Simulation summary

When the point defect Sb<sub>Ga</sub> in gallium nitride (q = +2, defect density 1×10²⁰ cm⁻³, without phonon-carrier scattering, orientational average) is calculated with r2SCAN + T-matrix and Boltzmann transport (remark: this method missed its lab check on dopants that give free carriers; the defect's scattering is probably a little low), the lattice thermal conductivity κ<sub>L</sub> at 200 K is 228 W/mK, the lattice thermal conductivity κ<sub>L</sub> at 400 K is 115 W/mK and the lattice thermal conductivity κ<sub>L</sub> at 600 K is 79.2 W/mK.